Calculated properties

* monoclinic HfO<sub>2</sub> in P2<sub>1</sub>/c, #14, substitutional As on the O site (As<sub>O</sub>), charge +2, spin 1/2, on the O site with 3 Hf at a mean 2.08 Å, about C1 symmetry, nucleus: Hf with 6 O at 2.04 to 2.19 Å and 1 As at 2.56 Å, 2.56 Å from the atom with the most spin: DD-PBE0 on HSE06 geometries (remark: this charge is never the stable one; the isotropic part lacks core polarization) ¹⁷⁷Hf isotropic hyperfine parameter a<sub>iso</sub> 17.7 MHz, axial hyperfine constant b of hafnium-177 with A∥ = a + 2b 5.11 MHz